Al1 O2 Tl1 (Fd-3m) was studied in r2SCAN shifted to the HSE06 gap with spin–orbit coupling, where its static index of refraction (electronic only) equals 2.17, its clamped-ion dielectric permittivity ε(∞) equals 4.72, its 589 nm refractive index equals 2.29, its Abbe number equals 13, its optical absorption edge at 1 μm⁻¹ (direct transitions only) equals 3.43 eV and its computed onset energy in excess of the band gap E_g equals 0.63 eV. Within r2SCAN+rVV10 shifted to the HSE06 gap, Be1 Te2 Zn1 (R3m) is found to have a static index of refraction (electronic only) of 2.66, a clamped-ion dielectric permittivity ε(∞) of 7.09, a 589 nm refractive index of 2.85, a zero-frequency electronic birefringence Δn(0) of 0.029, an optical birefringence at 589 nm of 0.036 and an Abbe number of 12. Within r2SCAN+rVV10 shifted to the HSE06 gap, C11H18CdO10 (P-1) is found to have a static index of refraction (electronic only) of 1.66, a clamped-ion dielectric permittivity ε(∞) of 2.74, a 589 nm refractive index of 1.68, a zero-frequency electronic birefringence Δn(0) of 0.230, an optical birefringence at 589 nm of 0.253 and an Abbe number of 33. Within r2SCAN shifted to the HSE06 gap, CuCoPtS4 (Imma) is found to have a static index of refraction (electronic only) of 3.55, a clamped-ion dielectric permittivity ε(∞) of 12.6, a 589 nm refractive index of 4.86, a zero-frequency electronic birefringence Δn(0) of 0.029, an optical birefringence at 589 nm of 0.192 and an optical absorption edge at 1 μm⁻¹ (direct transitions only) of 1.88 eV. ScInSe3 (Cmc21) was studied in r2SCAN+rVV10 shifted to the HSE06 gap, where its static index of refraction (electronic only) equals 2.87, its clamped-ion dielectric permittivity ε(∞) equals 8.25, its 589 nm refractive index equals 3.45, its zero-frequency electronic birefringence Δn(0) equals 0.222, its optical birefringence at 589 nm equals 0.589 and its optical absorption edge at 1 μm⁻¹ (direct transitions only) equals 2.03 eV. As1 At1 Li6 S5 (P1) was studied in r2SCAN shifted to the HSE06 gap with spin–orbit coupling, where its static index of refraction (electronic only) equals 2.06, its clamped-ion dielectric permittivity ε(∞) equals 4.26, its 589 nm refractive index equals 2.15, its zero-frequency electronic birefringence Δn(0) equals 0.016, its optical birefringence at 589 nm equals 0.020 and its optical absorption edge at 1 μm⁻¹ (direct transitions only) equals 3.20 eV. CaY2Po4 (P2/m) was studied in r2SCAN+rVV10 shifted to the HSE06 gap, where its static index of refraction (electronic only) equals 2.93, its clamped-ion dielectric permittivity ε(∞) equals 8.60, its 589 nm refractive index equals 3.68, its zero-frequency electronic birefringence Δn(0) equals 0.180, its optical birefringence at 589 nm equals 0.622 and its optical absorption edge at 1 μm⁻¹ (direct transitions only) equals 2.24 eV. Br4 F2 Rb2 Tc1 (C2/m) was studied in r2SCAN+rVV10 shifted to the HSE06 gap, where its static index of refraction (electronic only) equals 1.86, its clamped-ion dielectric permittivity ε(∞) equals 3.47, its 589 nm refractive index equals 1.94, its zero-frequency electronic birefringence Δn(0) equals 0.251, its optical birefringence at 589 nm equals 0.328 and its Abbe number equals 13.